Crystal	Case	Theory	Remark	Result
a-InGaZnO4 cooled at a rate of 270 × 10¹² K/s	O atom (neighbours Ga at 1.87 Å (which has 4 O), Ga at 2.04 Å (5 O), Zn at 2.24 Å (5 O), In at 2.25 Å (6 O), Zn at 2.48 Å (3 O); 3.72 Å from the defect) at an O vacancy (charge 0; the missing O was bonded to 1 In and 2 Zn; nearest metals Zn at 1.4 Å, In at 1.7 Å, Zn at 1.8 Å, In at 3.2 Å and Zn at 3.5 Å)	HSE06 ΔSCF on r²SCAN geometries	not checked against measurements; a learned potential made the glass; the structure isn't a minimum in HSE06	O 1s binding energy relative to the average for oxygen in the defect-free film 0.41 eV
amorphous SiO2 with 4.1 OH per nm²	O atom (in a molecule with no bond to the surface; bonded to C; accepting an H bond from O) of intact adsorbed EtCOOH, coverage 0.69 per nm²	r²SCAN ΔSCF on r²SCAN+rVV10 geometries	not checked against measurements; one small patch, and a learned potential made the glass; the surface is metastable, as it has a lower form	core-level O 1s binding-energy shift (relative to O bonded to C in gaseous EtCOOH) -0.35 eV; initial-state part of the O 1s shift (relative to O bonded to C in gaseous EtCOOH) 0.62 eV; final-state (screening) part of the O 1s shift (relative to O bonded to C in gaseous EtCOOH) -0.97 eV